DFT results

r2SCAN+D3(BJ) gives SbInSe₂Te in R3m a calculated direct gap E_g,dir of 0.380 eV.